First-principles data

With r2SCAN, we obtain for amorphous Zn0.75Sn0.2Mg0.05O1.2 (remark: a learned potential made the glass) a static dielectric constant of 14.5.

Calculations on amorphous B0.43Y0.33Si0.24O1.62 with r2SCAN (remark: a learned potential made the glass) yield a static dielectric constant of 8.05.

With r2SCAN, we obtain for amorphous Al50Si50 oxynitride with 8% N (remark: a learned potential made the glass) a static dielectric constant of 6.06.

Calculations on amorphous silicon boron oxynitride (B/(Si+B) = 0.2, N/(N+O) = 0.29) with r2SCAN (remark: a learned potential made the glass) yield a static dielectric constant of 4.75.

With r2SCAN, we obtain for amorphous Al46Ca25Sr22Si7 oxynitride with 35% N (remark: a learned potential made the glass) a static dielectric constant of 11.1.

With r2SCAN, we obtain for amorphous Si38Ca37B25 oxide (remark: a learned potential made the glass) a static dielectric constant of 7.09.

With r2SCAN, we obtain for amorphous Hf52Si28Ba20 oxide (remark: a learned potential made the glass) a static dielectric constant of 12.3.

With r2SCAN, we obtain for amorphous silicon aluminum boron oxynitride (Al/(Si+Al+B) = 0.23, B/(Si+Al+B) = 0.21, N/(N+O) = 0.4) (remark: a learned potential made the glass) a static dielectric constant of 6.42.

With r2SCAN, we obtain for amorphous Ge0.4Si0.2Te0.13Se0.27 (remark: a learned potential made the glass) a static dielectric constant of 18.7.

With r2SCAN, we obtain for amorphous Zn0.5Si0.3Ge0.2O1.5 (remark: a learned potential made the glass) a static dielectric constant of 8.98.

Calculations on amorphous Zr50Ti42La8 oxide with r2SCAN (remark: a learned potential made the glass) yield a static dielectric constant of 26.1.

With r2SCAN, we obtain for amorphous Hf0.65Al0.35O1.825 (remark: a learned potential made the glass) a static dielectric constant of 15.3.